DFT results

| Crystal | Symmetry | System | Functional | E_ads(C) from BEEF-vdW [eV] | E_ads(O) from BEEF-vdW [eV] | E_ads(C) − E_ads(O) (BEEF-vdW) [eV] |
|---|---|---|---|---|---|---|
| Hf2NiSi2 | C2/m | (010) surface, slab: large | BEEF-vdW, on RPBE's structures | 0.73 | -3.57 | 4.30 |